{"compound": "Hf₃Si₂", "space_group": "P4/mbm", "system": "neutral hafnium vacancy defect (6-fold site), 30-atom cell, Hf-rich", "method": "PET-OMat-S (machine-learned potential)", "formation energy [eV]": 3.95}
{"compound": "Hf₄TaSe₁₀", "space_group": "P3̄m1", "method": "optB88-vdW", "electronic DOS in a window of about ±0.4 eV centered on the Fermi energy [states/eV per atom]": 0.239}